First-principles data

According to r²SCAN+rVV10, BaIrSb2 in Cmcm (elements: metals) has an energy of the cheapest swap of two unlike atoms of 1.08 eV.

At the r2SCAN level, CaAuSb in F-43m (elements: metals) shows an energy of the cheapest swap of two unlike atoms of 3.59 eV.

According to r2SCAN, L21 Co₂NbGa (elements: metals) has an energy of the cheapest swap of two unlike atoms of 2.20 eV.

At the r2SCAN level, Pt7Al in Fm-3m (elements: metals) shows an energy of the cheapest swap of two unlike atoms of -0.18 eV.

According to r2SCAN, AgHgVO4 in P21/c has an energy of the cheapest swap of two unlike atoms of 0.11 eV.

According to r2SCAN, L10-ordered MnIr has an energy of the cheapest swap of two unlike atoms of 1.31 eV.

At the r2SCAN level, EuAl in Pmmn shows an energy of the cheapest swap of two unlike atoms of 1.30 eV.

According to r2SCAN, Sr₆Ce₂O₉ in Cmcm (elements: metals) has an energy of the cheapest swap of two unlike atoms of 0.06 eV.